| compound | space group | system | theory | remark | result |
|---|---|---|---|---|---|
| TiSiC2 | Pmc21 | same cell size and shape as HfSiC2 | HSE06 | - | theoretical VBM–CBM gap 1.3 eV |
| In2Al2NP3 | P3m1 | - | SevenNet-0 (machine-learned potential) | - | heat of formation -0.2 eV/atom |
| MgCd4S3Te2 | R3m | -3% strain applied along the [0001] axis | HSE06 | - | mean transverse strain ε_trans 0.902 % |
| C10H9BrClNO2 | P21 | at 2 GPa | LDA | doubtful | hole effective mass (harmonic mean over directions) 4.870 m₀ |